Computed values

crystal & symmetry & functional & remark & ω_max(Γ) [cm^-1] \\
\hline
LiBrO4·3H2O & P6_3mc & r2SCAN+rVV10 & without LO-TO splitting & 3681 \\
HfNi2O6Sn & R3 & r2SCAN+U & without LO-TO splitting & 725 \\
Bi3HfK3Se8 & R-3m & r2SCAN+rVV10 & without LO-TO splitting & 181 \\
AgF3Ni & Pnma & r2SCAN+U & without LO-TO splitting & 514 \\
GeSiTe3 & P-31m & r2SCAN+rVV10 & without LO-TO splitting & 472 \\
Ba4CaF10 & I4/m & r²SCAN & without LO-TO splitting & 323 \\
potassium bisulfide (KSH) & P2_1/m & r²SCAN & without LO-TO splitting & 2651 \\
CuMg(SeO3)2 & C2/m & r²SCAN & without LO-TO splitting & 928 \\